Computed values

Q: What does PBE0-D4//rev-vdW-DF2 give for solid Co(C10H16BN4)2 (C10H16BN4 has SMILES Cc1cc(C)n([BH2-]n2nc(C)cc2C)n1) (molecular solid, space group: P21/c, formula units per primitive cell: 4) (remark: the same calculation in rev-vdW-DF2 missed its lab check on differences between like compounds)?
A: The ΔE_sub (static, no vibrations) is 151.6 kJ/mol, the latent heat of sublimation at 298 K, estimated by subtracting 2RT from the static energy is 146.7 kJ/mol and the static sublimation energy (D4 dispersion term only) is 169.0 kJ/mol.

Task: estimate the r2SCAN-D4//rev-vdW-DF2 result for the sublimation Cu4(C6H6F9O3P)4(O2CCF3)4(s) → Cu4(C6H6F9O3P)4(O2CCF3)4(g) (C6H6F9O3P has SMILES FC(F)(F)COP(OCC(F)(F)F)OCC(F)(F)F) (molecular solid with C2/c symmetry, 2-formula-unit primitive cell, idealized ordered version of a disordered crystal) (remark: the same calculation in rev-vdW-DF2 missed its lab check on differences between like compounds).
Answer: ΔE_sub (static, no vibrations) 205.7 kJ/mol, latent heat of sublimation at 298 K, estimated by subtracting 2RT from the static energy 200.8 kJ/mol and static sublimation energy (D4 dispersion term only) 132.7 kJ/mol

Task: estimate the r2SCAN-D4//rev-vdW-DF2 result for the sublimation 1/3 Cu3(C9H15N2)3(s) → CuC9H15N2(g) (C9H15N2 has SMILES CC(C)c1cc(C(C)C)[n-]n1) (molecular crystal, space group P21/c, 4 formula units per primitive cell) (remark: the same calculation in rev-vdW-DF2 missed its lab check on differences between like compounds).
Answer: ΔE_sub (static, no vibrations) 367.7 kJ/mol and latent heat of sublimation at 298 K, estimated by subtracting 2RT from the static energy 362.8 kJ/mol

Q: What does rev-vdW-DF2 give for solid Fe(C5H4Br)2 (C5H4Br has SMILES Brc1ccc[cH-]1) (molecular crystal, P21, Z = 2 (primitive cell)) (remark: this method missed its lab check on differences between like compounds; this functional's sublimation energies depend on the pseudopotentials)?
A: The ΔE_sub (static, no vibrations) is 100.1 kJ/mol, the enthalpy change on sublimation at 298 K is 95.7 kJ/mol, the negative of the intermolecular lattice energy is 104.5 kJ/mol and the negative of the intramolecular strain energy in the crystal is -4.3 kJ/mol.

Task: estimate the PBE0-D4//rev-vdW-DF2 result for solid C16H36N2O2Sb2 (SMILES CC(C)(C)[O][Sb]12=[Sb]([O]C(C)(C)C)([N]1C(C)(C)C)[N]2C(C)(C)C) (molecular crystal, space group P21/c, 2 formula units per primitive cell) (remark: the same calculation in rev-vdW-DF2 missed its lab check on differences between like compounds).
Answer: ΔE_sub (static, no vibrations) 112.8 kJ/mol, enthalpy change on sublimation at 298 K 109.9 kJ/mol and static sublimation energy (D4 dispersion term only) 130.3 kJ/mol

Task: estimate the r2SCAN+rVV10//rev-vdW-DF2 result for solid Re(C9H18N)O3 (C9H18N has SMILES CC1(C)CCCC(C)(C)[N-]1) (molecular crystal, orthorhombic, sp. gr. Pnma, 4 f.u. per unit cell) (remark: the same calculation in rev-vdW-DF2 missed its lab check on differences between like compounds).
Answer: ΔE_sub (static, no vibrations) 118.2 kJ/mol and enthalpy change on sublimation at 298 K 113.8 kJ/mol